Task: estimate the binary-encounter-Bethe (BEB) theory on G0W0 levels//ωB97X-D3(BJ) result for gaseous Rh(iPr-amd) (name: (N,N'-diisopropylacetamidinato)rhodium) (remark: not checked against measurements; a ground state's spin is unsure; spin-contaminated).
Answer: total electron-impact ionization cross section at 50 eV 36.2 Å², total electron-impact ionization cross section at 70 eV 37.8 Å², total electron-impact ionization cross section at 100 eV 36.5 Å², total electron-impact ionization cross section at 200 eV 28.9 Å², total electron-impact ionization cross section at 500 eV 16.9 Å² and total electron-impact ionization cross section at 1000 eV 10.3 Å²

Task: estimate the binary-encounter-Bethe (BEB) theory on G0W0 levels//ωB97X-D3(BJ) result for gaseous InH2(AsH3) (name: (arsine)dihydridoindium) (remark: not checked against measurements).
Answer: total electron-impact ionization cross section at 50 eV 11.1 Å², total electron-impact ionization cross section at 70 eV 11.2 Å², total electron-impact ionization cross section at 100 eV 10.5 Å², total electron-impact ionization cross section at 200 eV 8.05 Å², total electron-impact ionization cross section at 500 eV 4.70 Å² and total electron-impact ionization cross section at 1000 eV 2.86 Å²

Q: What does binary-encounter-Bethe (BEB) theory on Hartree-Fock orbitals with an ωB97M-V threshold give for gaseous La(allyl)3 (name: tris(allyl)lanthanum) (remark: not checked against measurements)?
A: The total electron-impact ionization cross section at 50 eV is 27.1 Å², the total electron-impact ionization cross section at 70 eV is 28.2 Å², the total electron-impact ionization cross section at 100 eV is 27.1 Å², the total electron-impact ionization cross section at 200 eV is 21.1 Å², the total electron-impact ionization cross section at 500 eV is 12.2 Å² and the total electron-impact ionization cross section at 1000 eV is 7.36 Å².

Q: What does binary-encounter-Bethe (BEB) theory on Hartree-Fock orbitals with an ωB97M-V threshold give for gaseous V(vinyl)4 (name: tetravinylvanadium) (remark: not checked against measurements)?
A: The total electron-impact ionization cross section at 50 eV is 22.1 Å², the total electron-impact ionization cross section at 70 eV is 23.2 Å², the total electron-impact ionization cross section at 100 eV is 22.6 Å², the total electron-impact ionization cross section at 200 eV is 17.9 Å², the total electron-impact ionization cross section at 500 eV is 10.6 Å² and the total electron-impact ionization cross section at 1000 eV is 6.41 Å².